Task: estimate the scalar-relativistic r²SCAN result for an isolated pair of neutral N and Ca atoms (lowest electronic state found, positive if the Ca end is positive).
Answer: electric dipole moment μ(r = 0.1 Å) 2.45 D, electric dipole moment μ(r = 0.125 Å) 2.07 D, electric dipole moment μ(r = 0.15 Å) 1.74 D, electric dipole moment μ(r = 0.2 Å) 1.29 D, electric dipole moment μ(r = 0.25 Å) 0.98 D and electric dipole moment μ(r = 0.3 Å) 3.01 D

Task: estimate the DFT (r2SCAN) result for the rock-salt TiC(001) / hcp Ru(0001) junction (bottom-to-top order, 10:15 surface-cell match, maximum strain 1.3%, 4° twist between close-packed rows of successive crystals) (remark: this method missed its lab check; an idealized interface).
Answer: work of adhesion (WoA) at the bottom TiC/top Ru interface 3.14 J m-2

Task: estimate the hybrid DFT (HSE06) result for Ru_Hf in monoclinic hafnium dioxide (charge 0, spin 1, about C1 symmetry, nucleus: O with 3 Hf at 2.15 to 2.28 Å and 1 Ru at 2.19 Å, 2.19 Å from the atom with the most spin).
Answer: Np↑ − Np↓ in the atom's PAW sphere 0.013 electrons

Q: What does DFT (r2SCAN) give for an O atom (bonded to 2 In and 2 Ga; to 2 In and 1 Ga without the defect; 3.45 Å from the defect) at an O vacancy (charge +2; the missing O was bonded to 2 Ga and 1 Zn; nearest metals Ga at 1.9 Å, Ga at 2.0 Å, Zn at 2.7 Å, Zn at 2.8 Å and Zn at 3.2 Å) in melt-quenched amorphous InGaZnO₄ (quench rate 3 K/ps) (remark: not checked against measurements; a learned potential made the glass; without the cell's charged background, about 0.2 eV higher per unit of positive charge; with the core hole its sign may differ)?
A: The initial-state O 1s binding energy relative to the average for oxygen in the defect-free film is 0.50 eV and the ΔEB(O 1s, initial state) with respect to the same site in the defect-free cell is 0.43 eV.

Task: estimate the ωB97M-V//PBE0-D3(BJ) result for the gas-phase reaction SnH2Me2 → SnHMe2 + H.
Answer: bond dissociation enthalpy at 298 K 319.5 kJ/mol, ΔG_rxn at 298 K and 1 bar 283 kJ/mol, ΔG_rxn at 500 K and 1 bar 258 kJ/mol and ΔG_rxn at 700 K and 1 bar 232 kJ/mol

Q: What does r²SCAN+rVV10 give for rock salt Al0.67Sc0.33N with Si on 18.8% of the cation sites and compensating vacancies on 6.25% of the cation sites (stress-free, one quasi-random Al20Sc16Si9N48 cell)?
A: The effective coordination number (ECN) of Al is 5.6, the mean bond length of aluminum atoms is 2.042 Å, the effective coordination number (ECN) of Sc is 5.6, the mean bond length of scandium atoms is 2.166 Å, the effective coordination number (ECN) of Si is 4.4 and the mean bond length of silicon atoms is 1.846 Å.

Q: What does DFT (r2SCAN) give for an O atom (bonded to 3 Ga; 3.39 Å from the defect) at an O vacancy (charge +2; the missing O was bonded to 3 Ga; nearest metals Ga at 2.1 Å, Ga at 2.4 Å, Ga at 3.0 Å, Ga at 3.2 Å and Ga at 3.5 Å) in amorphous Ga₂O₃ (remark: such values missed their lab check; a learned potential made the glass; the structure isn't a minimum in HSE06; includes a lasting rearrangement of the glass)?
A: The C_Q (e²qQ/h) of ¹⁷O is 6.59 MHz and the quadrupolar asymmetry parameter ηQ is 0.23.

Task: estimate the HSE06 on r²SCAN geometries result for an O atom (bonded to 1 In and 2 Ga; 3.74 Å from the defect) at an O vacancy (charge +2; the missing O was bonded to 4 In; nearest metals In at 2.1 Å, In at 2.2 Å, In at 2.5 Å, In at 2.7 Å and Ga at 3.7 Å) in a-InGaO (In:Ga = 1:1) (remark: such values missed their lab check; a learned potential made the glass).
Answer: C_Q (e²qQ/h) of ¹⁷O 4.68 MHz

Q: What does rev-vdW-DF2 give for the reaction AlCl* → Al* + Cl* on Al/Co-terminated CoAl(110)?
A: The d(Al–Cl) at the transition state for the bond being cleaved is 2.60 Å, the ν‡ (magnitude of the imaginary frequency, fixed slab) is 116 1/cm, the transition-state net Bader charge of the adsorbate is 0.29 e and the change in forward activation energy on including zero-point energy is -0.02 eV.

Task: estimate the transition-state theory on rev-vdW-DF2//r²SCAN+rVV10 result for the reaction O-H* + CoCp2 → O-Co(C5H5)* + CpH (CoCp2 = bis(cyclopentadienyl)cobalt) at a full inhibitor layer of (dimethylamino)trimethylsilane (bound by SiMe3(NMe2) + H* → SiC3H9* + C2H7N; 0.7 per nm²) on methylated amorphous SiO2 (a model of SiOCH), with 2.8 Si-CH3 and 1.4 OH per nm² (1.45 nm² cell, gas at 10 Pa) (remark: not checked against measurements; one patch of a glass that a learned potential made; the slab may have a lower form; with estimated vibrations).
Answer: log10 of the net rate per site in s⁻¹ at 150 °C, ignoring competing reactions -14.6, log10 of the net rate per site in s⁻¹ at 250 °C, ignoring competing reactions -11.8 and log10 of the net rate per site in s⁻¹ at 350 °C, ignoring competing reactions -9.9

Task: estimate the a collision-limit estimate on r²SCAN-D4//PBE0-D3(BJ) result for the gas-phase reaction Zr(NMe2)3(OMe) → Zr(NMe2)3 + OMe (remark: not checked against measurements).
Answer: log10 of an upper bound on the high-pressure rate constant in s⁻¹ at 200 °C -31.8, log10 of an upper bound on the high-pressure rate constant in s⁻¹ at 300 °C -23.0 and log10 of an upper bound on the high-pressure rate constant in s⁻¹ at 400 °C -16.8

Q: What does PBE0-D3(BJ)//ωB97X-D3(BJ) give for the gas-phase dissociative electron attachment e⁻ + SiF(OH) → SiF⁻ + OH (remark: not checked against measurements)?
A: The thermochemical threshold at 0 K is 4.37 eV.

Task: estimate the B3LYP-D4/C-PCM with no outer waters result for the water-solvated [Pt(OH)₂(H₂O)₂] complex (singlet with a square-planar ligand arrangement).
Answer: shortest bond distance r(Pt–OH) 1.982 Å, length of the longest platinum–hydroxide bond 1.987 Å and platinum–water bond length 2.116 Å

Q: What does optB86b-vdW on r²SCAN geometries give for copper diffusion by exchange with a vacancy in niobium(III) nitride (NbN) (No. 187) (Nb-site substitutional–vacancy pair, vacancy also on the Nb site) (remark: the same calculation in r2SCAN missed its lab check)?
A: The extrinsic diffusion activation energy (fixed vacancy concentration) is 1.94 eV.

Task: estimate the r²SCAN + defect scattering theory result for Ru_Al in nickel monoaluminide (NiAl) (No. 221) (remark: not checked against measurements).
Answer: Δρ0/c in the dilute limit 12.9 μΩ cm per at.%

Task: estimate the rev-vdW-DF2 result for cyclo[CH2CHCHCHCHCH] adsorbed on Mo(111) (remark: this method missed its lab check).
Answer: ΔE_form (ref. CH₄(g) and H₂(g)) 4.45 eV

Q: What does harmonic transition-state theory on r²SCAN+rVV10//rev-vdW-DF2 give for the step NH₂* + O* → NH* + OH* on NiSi₂(111) with Si termination (remark: the same calculation in rev-vdW-DF2 missed its lab check on barriers)?
A: The log10 of the forward rate coefficient in s⁻¹ per surface site at 200 °C, for unit coverages of the reactants is 9.5, the log10 of the forward rate coefficient in s⁻¹ per surface site at 300 °C, for unit coverages of the reactants is 9.7, the log10 of the forward rate coefficient in s⁻¹ per surface site at 400 °C, for unit coverages of the reactants is 9.9 and the log10 of the reverse reaction rate per site in s⁻¹ at unit coverages and 300 °C is 12.4.

Q: What does PBEsol ΔSCF on r²SCAN+rVV10 geometries give for a C atom (bonded to 2 H and 2 C) of intact adsorbed EtCOOH on bare W(110) (coverage 0.88 per nm²) (remark: its lab check passed, but had no case like this)?
A: The C 1s binding energy (referenced to the Fermi level, calibrated to one measured line) is 285.03 eV.

Q: What does r²SCAN+rVV10//rev-vdW-DF2 give for the reaction SiF2I* → SiFI* + F* on Si-terminated IrSi(011) (axes b < a < c) (remark: the same calculation in rev-vdW-DF2 missed its lab check)?
A: The transition-state energy relative to the adsorbed reactant is 0.44 eV.

Q: What does B2GP-PLYP-D3(BJ)//ωB97X-D3(BJ) give for the gas-phase dissociative ionization e⁻ + Si(allyl)Me3 → SiMe3⁺ + allyl + 2 e⁻ (remark: not checked against measurements)?
A: The thermochemical threshold at 0 K is 9.40 eV.

Q: What does PBEsol on r²SCAN+rVV10 geometries give for Gd-substituted rutile TiO₂ (8-f.u. supercell, 2 Gd_Ti, 1 oxygen vacancy) (most stable configuration found, cell and ions fully relaxed, C2 symmetry, ideal rutile axes (a ≤ b)) (remark: not checked against measurements)?
A: The average BEC of O along a is -2.60 e, the mean Born charge of oxygen in the b direction is -2.60 e and the average c-axis Born charge of oxygen is -3.00 e.

Task: estimate the DFT-LDA result for Pca2₁ ZrO₂ with 6.25% Si on the cation sites (σ = 0, Zr₃₀Si₂O₆₄ SQS (one configuration), monodomain, direction 1 = longest axis, direction 3 = +P defined from the fluorite structure) (remark: not checked against measurements).
Answer: clamped-film piezoelectric coefficient d33,f along c -4.39 pm/V

Task: estimate the DFT (PBEsol) result for Hf₀.₅Zr₀.₅O₂ in the antipolar Pbca structure with a cation-site Sn doping level of 37.5% (zero external stress, random alloy modelled by one Sn₁₂Hf₁₀Zr₁₀O₆₄ SQS) (remark: not checked against measurements).
Answer: shortest lattice parameter of the pseudocubic cell 5.011 Å, intermediate pseudocubic lattice parameter 5.067 Å and longest cell edge in the pseudocubic setting 5.221 Å

Task: estimate the DFT (r2SCAN) result for an O atom (neighbours In at 2.12 Å (which has 5 O), In at 2.20 Å (5 O), In at 2.20 Å (6 O), In at 2.22 Å (6 O); 3.11 Å from the defect) at an O vacancy (charge +1; the missing O was bonded to 4 In; nearest metals In at 2.2 Å, In at 2.3 Å, In at 2.5 Å, In at 2.7 Å and Ga at 3.3 Å) in amorphous mixed oxide of indium, gallium and zinc in the atomic proportions 4:1:1 (remark: a learned potential made the glass; it may ionize in a larger cell; this form is never the stable one in HSE06).
Answer: s-like net spin within the atom's PAW radius 0.008 electrons and np↑ − np↓ within the atomic PAW sphere 0.048 electrons